Q: What does r2SCAN+rVV10 give for C9H10ClCuNO3P (space group P-1)?
A: The electrons per atom (filled shells, N 2p) is 3.7, the band centre from the valence band top (filled shells, N 2p) is -5.04 eV, the electrons per atom (filled shells, H 1s) is 0.6, the band centre from the valence band top (filled shells, H 1s) is -6.15 eV, the electrons per atom (filled shells, Cu 3d) is 9.7 and the band centre from the valence band top (filled shells, Cu 3d) is -1.05 eV.

Task: estimate the r²SCAN result for La3RhGe (space group Pnma).
Answer: magnetic moment 0.2 μB/atom